{"formula": "tetragonal Co3Ni", "sg": "I4/mmm", "xc": "r²SCAN", "net magnetic moment μ [μB per atom]": 1.56}
{"formula": "Mn2Pd6Ag", "sg": "C2/m", "case": "(001) surface, 7.8 Å film", "xc": "r²SCAN", "remark": "not the ground state", "net magnetic moment μ [μB per atom]": 1.09}
{"formula": "CoPtO3", "sg": "Cmmm", "xc": "r2SCAN-L", "net magnetic moment μ [μB per atom]": 0.38}
{"formula": "cubic WMn2Al (110)", "sg": "Fm-3m", "case": "d_slab = 4.1 Å", "xc": "LDA", "net magnetic moment μ [μB per atom]": 0.69}
{"formula": "Ba2Mn3As2O2", "sg": "I4/mmm", "case": "(100) surface, 5.9 Å film", "xc": "GGA-PBEsol", "remark": "not the ground state", "net magnetic moment μ [μB per atom]": 1.03}
{"formula": "tetragonal Mn2AlSi (100)", "sg": "I4/mmm", "case": "d_slab = 3.7 Å", "xc": "r2SCAN+rVV10", "net magnetic moment μ [μB per atom]": 1.76}
{"formula": "cubic Rb2OsF6 (111)", "sg": "Fm-3m", "case": "d_slab = 14.9 Å", "xc": "LDA", "net magnetic moment μ [μB per atom]": 0.22}
{"formula": "orthorhombic neodymium tritelluride", "sg": "Cmcm", "case": "2D form, 1L", "xc": "rVV10", "net magnetic moment μ [μB per atom]": 0.75}
{"formula": "tetragonal CoPtCuAl5", "sg": "P4mm", "xc": "HSE", "net magnetic moment μ [μB per atom]": 0.14}
{"formula": "monoclinic CaIrO4 (010)", "sg": "P2_1/c", "case": "d_slab = 10.3 Å", "xc": "r2SCAN+D3(BJ)-ATM", "net magnetic moment μ [μB per atom]": 0.32}
{"formula": "La2Mn2O3Se2", "sg": "I4/mmm", "case": "(100) surface, 4.0 Å film", "xc": "WC", "remark": "not the ground state", "net magnetic moment μ [μB per atom]": 1.11}
{"formula": "tetragonal MnFe4Ni5", "sg": "P4/m", "xc": "BLYP", "net magnetic moment μ [μB per atom]": 1.71}
{"formula": "hexagonal VPd3 (0001)", "sg": "P6_3/mmc", "case": "d_slab = 8.8 Å", "xc": "GGA-PBEsol", "net magnetic moment μ [μB per atom]": 0.21}
{"formula": "Mn2CoZn", "case": "(110) film, about 8 Å thick", "xc": "GGA-PBEsol", "remark": "doubtful", "net magnetic moment μ [μB per atom]": 0.90}
{"formula": "tetragonal UBiTe (001)", "sg": "P4/nmm", "case": "d_slab = 8.9 Å", "xc": "GGA-PBEsol", "net magnetic moment μ [μB per atom]": 0.87}
{"formula": "trigonal VMo2O8", "sg": "P-3m1", "xc": "r2SCAN+rVV10", "net magnetic moment μ [μB per atom]": 0.09}